Crystal, Space group, Method, Result
monoclinic AuP2Pd8, C2/m, r2SCAN meta-GGA, interband ε2 at 3 eV 11; interband ε2 at 5 eV 5.8
trigonal Mg2Pd3Zr, P-3m1, r2SCAN meta-GGA, enthalpy of formation -0.70 eV per atom
orthorhombic BiO7Sn2Y, Imma, r2SCAN meta-GGA, electron occupation of the 5s subshell per tin atom 0.6; band center ε_5s − E_VBM of occupied Sn states -6.41 eV; electron occupation of the 5p subshell per tin atom 0.9; band center ε_5p − E_VBM of occupied Sn states -3.90 eV; electron occupation of the 2p subshell per oxygen atom 5.0; band center ε_2p − E_VBM of occupied O states -2.41 eV
C18H16BNO4, Cc, r2SCAN+SOC, spin-orbit-induced spin splitting in the valence band 0.00 meV; CB spin splitting 0.00 meV